Computed values

When BaMgIn3 [I-4m2, tetragonal] (at 2 GPa) is calculated with r²SCAN+D4, the density of states within about 0.2 eV of the Fermi energy is 0.297 states/eV per atom.
When ZrSnSSe3 [Cm, monoclinic] (ε_biax = +1.6% in the (100) plane) is calculated with v2-sregTM, the density of states within about 0.2 eV of the Fermi energy is 0.173 states/eV per atom.
We ran LDA on Zr3ReAl3Si2 [P-62m, hexagonal] (under uniaxial strain of +3% in the [0001] direction, other dimensions fixed) and found that its density of states within about 0.2 eV of the Fermi energy is 0.572 states/eV per atom.
We ran r2SCAN on Sc4RhAu2Ga [R-3m, rhombohedral] and found that its density of states within about 0.2 eV of the Fermi energy is 0.600 states/eV per atom, its Voigt–Reuss–Hill shear modulus is 38.50 GPa, its Young's modulus E in the Hill approximation is 103.8 GPa, its elastic constant C11 is 169.0 GPa, its elastic constant C12 is 95.17 GPa and its elastic constant C13 is 74.44 GPa.
When CuIn2Bi [R3m, rhombohedral] (ε_biax = +2.4% in the (0001) plane) is calculated with HSE06, the density of states within about 0.2 eV of the Fermi energy is 0.317 states/eV per atom and the ⟨vF⟩ is 11.62 10⁵ m/s.
We ran MS1 on TiPd2Ag4 [C2/m, monoclinic] (at 20 GPa) and found that its density of states within about 0.2 eV of the Fermi energy is 0.417 states/eV per atom.
We ran LDA on dizirconium silicide (Zr2Si) [I4/mcm, tetragonal] (uniaxial [001] strain of +1.5%) and found that its density of states within about 0.2 eV of the Fermi energy is 0.598 states/eV per atom.
We ran vdW-DF-C09 on RbIrSbO6 [P312, trigonal] ([11-20], [0001] shear strain component = +3.6%) and found that its density of states within about 0.2 eV of the Fermi energy is 0.692 states/eV per atom, its electron spin polarization in an energy window around EF is 34.20 % and its maximum spin magnetic moment on a single atom is 0.661 μB.